At the DFT-HSE06 level, BaSr7Pb2Te10 in No. 38 shows a crystal density of 5.382 g/cm^3, a nearest-neighbor distance averaged over all atoms of 3.315 Å, a unit-cell edge length a of 6.701 Å, a unit-cell edge length b of 6.701 Å, a length of lattice vector c of 33.54 Å and an average nearest-neighbor distance around Sr (CN = 6) of 3.353 Å.

At the DFT-r2SCAN level, Ta8NiPt3 in No. 89 shows a crystal density of 16.97 g/cm^3, a nearest-neighbor distance averaged over all atoms of 2.623 Å, a unit-cell edge length a of 6.346 Å, a length of lattice vector c of 5.081 Å, an average nearest-neighbor distance around Ni (CN = 10) of 2.640 Å and an average nearest-neighbor distance around Pt (CN = 10) of 2.693 Å.

At the DFT-PBEsol level, Na2LaYTe2S2 in No. 10 shows a crystal density of 4.312 g/cm^3, a nearest-neighbor distance averaged over all atoms of 2.905 Å, a unit-cell edge length a of 7.394 Å, a unit-cell edge length b of 4.254 Å, a length of lattice vector c of 7.594 Å and a cell angle beta (conventional cell) of 107.0 °.

At the DFT-HSE06 level, Mg2Zn6SeS3Te4 in Fmm2 shows a crystal density of 4.591 g/cm^3, a nearest-neighbor distance averaged over all atoms of 2.503 Å, a unit-cell edge length a of 8.313 Å, a unit-cell edge length b of 8.366 Å, a length of lattice vector c of 23.43 Å and an average nearest-neighbor distance around Se (CN = 4) of 2.538 Å.

At the DFT-r2SCAN level, HfZrMoGe2 in No. 65 shows a crystal density of 9.653 g/cm^3, a nearest-neighbor distance averaged over all atoms of 2.612 Å, a unit-cell edge length a of 9.605 Å, a unit-cell edge length b of 9.626 Å, a length of lattice vector c of 3.802 Å and an average nearest-neighbor distance around Hf (CN = 6) of 2.768 Å.

According to DFT-r2SCAN, La4Zr3TiSi4 in No. 121 has a crystal density of 5.578 g/cm^3, a nearest-neighbor distance averaged over all atoms of 2.910 Å, a unit-cell edge length a of 6.062 Å, a length of lattice vector c of 16.03 Å, an average nearest-neighbor distance around Zr (CN = 8) of 2.925 Å and an average nearest-neighbor distance around Ti (CN = 8) of 2.897 Å.

At the DFT-r2SCAN level, Sc4SbTe3S in No. 8 shows a crystal density of 5.058 g/cm^3, a nearest-neighbor distance averaged over all atoms of 2.786 Å, a unit-cell edge length a of 13.50 Å, a unit-cell edge length b of 4.004 Å, a length of lattice vector c of 9.940 Å and a cell angle beta (conventional cell) of 118.9 °.

At the DFT-r2SCAN level, In4AlGaP2Bi4 in No. 21 shows a crystal density of 6.331 g/cm^3, a nearest-neighbor distance averaged over all atoms of 2.682 Å, a unit-cell edge length a of 6.314 Å, a unit-cell edge length b of 19.13 Å, a length of lattice vector c of 6.315 Å and an average nearest-neighbor distance around Ga (CN = 4) of 2.735 Å.

At the DFT-r2SCAN level, V4AlB5 in No. 38 shows a crystal density of 4.979 g/cm^3, a nearest-neighbor distance averaged over all atoms of 2.031 Å, a unit-cell edge length a of 2.955 Å, a unit-cell edge length b of 3.017 Å, a length of lattice vector c of 21.31 Å and an average nearest-neighbor distance around B (CN = 2) of 1.831 Å.

According to DFT-HSE06, Cd2Zn4STeSe4 in Cm has a crystal density of 5.237 g/cm^3, a nearest-neighbor distance averaged over all atoms of 2.482 Å, a unit-cell edge length a of 21.63 Å, a unit-cell edge length b of 4.156 Å, a length of lattice vector c of 7.195 Å and a cell angle beta (conventional cell) of 109.4 °.

According to DFT-PBEsol, Zr2CoRh2Ni3 in No. 22 has a crystal density of 9.631 g/cm^3, a nearest-neighbor distance averaged over all atoms of 2.633 Å, a unit-cell edge length a of 7.581 Å, a unit-cell edge length b of 7.616 Å, a length of lattice vector c of 14.89 Å and an average nearest-neighbor distance around Rh (CN = 12) of 2.682 Å.

At the DFT-r2SCAN level, Ca2Pt2SiGe5 in No. 38 shows a crystal density of 7.367 g/cm^3, a nearest-neighbor distance averaged over all atoms of 2.597 Å, a unit-cell edge length a of 6.221 Å, a unit-cell edge length b of 6.278 Å, a length of lattice vector c of 9.944 Å and an average nearest-neighbor distance around Ca (CN = 18) of 3.387 Å.

According to DFT-r2SCAN, LaLuW2O8 in No. 5 has a crystal density of 8.842 g/cm^3, a nearest-neighbor distance averaged over all atoms of 1.978 Å, a unit-cell edge length a of 6.818 Å, a unit-cell edge length b of 11.25 Å, a length of lattice vector c of 5.055 Å and a cell angle beta (conventional cell) of 128.4 °.

According to DFT-PBEsol, Co2Ni3Al3 in No. 38 has a crystal density of 6.933 g/cm^3, a nearest-neighbor distance averaged over all atoms of 2.416 Å, a unit-cell edge length a of 3.733 Å, a unit-cell edge length b of 7.394 Å, a length of lattice vector c of 6.506 Å and an average nearest-neighbor distance around Co (CN = 8) of 2.470 Å.

According to DFT-r2SCAN, Sc2Ge2O7 in No. 14 has a crystal density of 4.228 g/cm^3, a nearest-neighbor distance averaged over all atoms of 1.807 Å, a unit-cell edge length a of 4.931 Å, a unit-cell edge length b of 10.37 Å, a length of lattice vector c of 5.362 Å and a cell angle beta (conventional cell) of 96.14 °.

According to DFT-HSE06, HfZr7N8O4 in No. 44 has a crystal density of 4.693 g/cm^3, a nearest-neighbor distance averaged over all atoms of 2.030 Å, a unit-cell edge length a of 5.653 Å, a unit-cell edge length b of 11.30 Å, a length of lattice vector c of 11.00 Å and an average nearest-neighbor distance around Hf (CN = 5) of 2.102 Å.

According to DFT-HSE06, Ti2Mn2Co2SnGe in No. 115 has a crystal density of 8.418 g/cm^3, a nearest-neighbor distance averaged over all atoms of 2.529 Å, an average nearest-neighbor distance around Ge (CN = 8) of 2.513 Å and an average nearest-neighbor distance around Sn (CN = 8) of 2.579 Å.

According to DFT-r2SCAN, Hf2Zr2TaNb3Sn4 in No. 5 has a crystal density of 9.688 g/cm^3, a nearest-neighbor distance averaged over all atoms of 2.893 Å, a unit-cell edge length a of 5.731 Å, a unit-cell edge length b of 15.37 Å, a length of lattice vector c of 5.736 Å and a cell angle beta (conventional cell) of 90.19 °.

At the DFT-r2SCAN level, HfZr3Ta4Nb4 in Cm shows a crystal density of 11.01 g/cm^3, a nearest-neighbor distance averaged over all atoms of 2.860 Å, a unit-cell edge length a of 14.51 Å, a unit-cell edge length b of 4.743 Å, a length of lattice vector c of 8.227 Å and a cell angle beta (conventional cell) of 124.5 °.

According to DFT-HSE06, Rb2InBiBr4Cl2 in No. 1 has a crystal density of 3.725 g/cm^3, a nearest-neighbor distance averaged over all atoms of 2.938 Å, a unit-cell edge length a of 8.029 Å, a unit-cell edge length b of 8.225 Å, a length of lattice vector c of 8.128 Å and a ⟨d_NN⟩ for Cl of 2.725 Å.

At the DFT-r2SCAN level, CoRh3Sb8 in No. 1 shows a crystal density of 8.578 g/cm^3, a nearest-neighbor distance averaged over all atoms of 2.583 Å, a unit-cell edge length a of 6.550 Å, a unit-cell edge length b of 6.622 Å, a length of lattice vector c of 6.687 Å and an average nearest-neighbor distance around Rh (CN = 6) of 2.641 Å.

According to r2SCAN+D3(BJ), Zr4S3OH4Br4 in No. 160 has a crystal density of 4.722 g/cm^3, a nearest-neighbor distance averaged over all atoms of 2.301 Å, a unit-cell edge length a of 7.006 Å, a length of lattice vector c of 19.87 Å, an average nearest-neighbor distance around S (CN = 6) of 2.618 Å and an average nearest-neighbor distance around O (CN = 6) of 2.238 Å.

According to DFT-PBEsol, BaSrSnO4 in Cmc21 has a crystal density of 6.217 g/cm^3, a nearest-neighbor distance averaged over all atoms of 2.186 Å, a unit-cell edge length a of 5.803 Å, a unit-cell edge length b of 12.83 Å, a length of lattice vector c of 5.849 Å and an average nearest-neighbor distance around Sr (CN = 8) of 2.750 Å.

At the DFT-r2SCAN level, ZrTiGe in Ima2 shows a crystal density of 6.439 g/cm^3, a nearest-neighbor distance averaged over all atoms of 2.711 Å, a unit-cell edge length a of 5.255 Å, a unit-cell edge length b of 6.455 Å, a length of lattice vector c of 6.438 Å and an average nearest-neighbor distance around Zr (CN = 15) of 3.150 Å.